Calculated properties

| compound | space group | functional | result |
|---|---|---|---|
| Ni2CoMoO6 | P2/c, No. 13 | r2SCAN+U | maximum local moment m_max 2.58 Bohr magnetons; saturation magnetisation μ_0M_s 0.00 T; ferromagnetic stabilization energy relative to the lowest competing magnetic order -33 meV per magnetic atom |
| SrMn3Sb2O9 | P6_3/mcm, No. 193 | r2SCAN+U | maximum local moment m_max 3.82 Bohr magnetons; saturation magnetisation μ_0M_s 0.00 T; absolute DOS spin polarization at E_F 0.00 %; ferromagnetic stabilization energy relative to the lowest competing magnetic order -13 meV per magnetic atom |